Simulation summary

LaCoGa$_{5}$ in P4/mmm, tetragonal / PET-OMat-S (machine-learned potential) / formation energy: -0.4 eV/atom
In2AlNAs2 in P3m1 / HSE06 / formation energy: -0.1 eV/atom
Sr$_{2}$NiZnN in P4/mmm, tetragonal / r2SCAN / formation energy: -0.4 eV/atom
LaLiOSe in P4/nmm, tetragonal / r2SCAN / formation energy: -2.7 eV/atom
Al$_{2}$ScPd$_{3}$ in P4/mmm, tetragonal / PET-OMAD-S (machine-learned potential) / formation energy: -0.9 eV/atom
ScIrRh6 in Fm-3m / r2SCAN / formation energy: -0.4 eV/atom
FeGa in Pm$\bar{3}$m, cubic / LDA / formation energy: -0.2 eV/atom
RbNiSe$_{2}$ in I$\bar{4}$m2, tetragonal / AM05 / formation energy: -0.5 eV/atom
KLi$_{2}$As in R3m, rhombohedral / BLYP / formation energy: -0.7 eV/atom
Zr$_{2}$ZnAl in Cmmm, orthorhombic / PET-OMAD-S (machine-learned potential) / formation energy: -0.4 eV/atom
NaLiCdTiO$_{4}$ in I$\bar{4}$, tetragonal / SevenNet-l3i5+D3(BJ) (machine-learned potential) / formation energy: -2.2 eV/atom
Zr$_{2}$IrNi$_{3}$ in R$\bar{3}$m, rhombohedral / LDA / formation energy: -0.6 eV/atom
GdAlO$_{3}$ in R$\bar{3}$c, rhombohedral / HSE06 / formation energy: -3.4 eV/atom [measured: GdAlO3 (perovskite, Pnma): formation enthalpy -1785 kJ/mol (298 K)]
Sb$_{2}$ZrO$_{5}$ in Cmc2$_{1}$, orthorhombic / r2SCAN / formation energy: -2.2 eV/atom
Ti2VB6 in P6/mmm / HSE06 (remark: doubtful: it includes the strain energy of another functional's geometry) / formation energy: -1.0 eV/atom
YNi$_{2}$Ge in R$\bar{3}$m, rhombohedral / HSE06 / formation energy: -0.6 eV/atom
Au$_{3}$Cd in Pm$\bar{3}$m, cubic / optB88-vdW / formation energy: -0.1 eV/atom
Sn$_{2}$Si$_{2}$Ge in Cm, monoclinic / HSE06 / formation energy: 0.1 eV/atom
TaMoPtNi in Pmmm, orthorhombic / HSE06 / formation energy: -0.3 eV/atom
Ag$_{2}$TlBiCl$_{6}$ in R3, rhombohedral / MACE-MPA-0 (machine-learned potential) / formation energy: -0.9 eV/atom
BaPtGa$_{3}$ in I4mm, tetragonal / vdW-DF2 / formation energy: -0.7 eV/atom
Mg3ZnSe3Te in Pm / WC (remark: doubtful: it includes the strain energy of another functional's geometry) / formation energy: -1.0 eV/atom
CdZn3SeTeS2 in Pmm2 / PET-OMat-S (machine-learned potential) / formation energy: -0.6 eV/atom
Cu$_{2}$HgTiS$_{4}$ in I$\bar{4}$2m, tetragonal / HSE06 / formation energy: -0.7 eV/atom
Ca2AsN3 in Cmc21 / PET-OMat-S (machine-learned potential) / formation energy: -0.7 eV/atom
La$_{2}$Rh in R$\bar{3}$m, rhombohedral / revTPSS (remark: doubtful: it includes the strain energy of another functional's geometry) / formation energy: -0.4 eV/atom
TiSb2 in P4/nmm / r2SCAN / formation energy: -0.3 eV/atom
Li$_{6}$H$_{5}$F in C2/m, monoclinic / PBEsol / formation energy: -0.9 eV/atom
K3Br2ClF6 in C2/m / HSE06 / formation energy: -1.8 eV/atom
HgZnS$_{2}$ in R3m, rhombohedral / r2SCAN / formation energy: -0.6 eV/atom
ZnPSeS$_{2}$ in P$\bar{1}$, triclinic / rVV10 / formation energy: -0.4 eV/atom
Pb$_{2}$LaNbO$_{6}$ in I4/m, tetragonal / PBEsol / formation energy: -2.3 eV/atom